Computed values

| crystal | symmetry | system | functional | result |
|---|---|---|---|---|
| K2HSCl | P21/m | on the lattice of K2HSBr | DFT-r2SCAN | avg. NN distance rNN 2.332 angstrom; average nearest-neighbor distance at the 9-coordinate Cl site 3.350 angstrom |
| A15 V₃Ge | #223 | shear strain of +1.2% between the [001] and [110] directions | DFT-r2SCAN | avg. NN distance rNN 2.438 angstrom; shortest V–neighbor distance in the first coordination shell 2.368 angstrom; largest V–ligand distance in the first coordination shell 2.935 angstrom |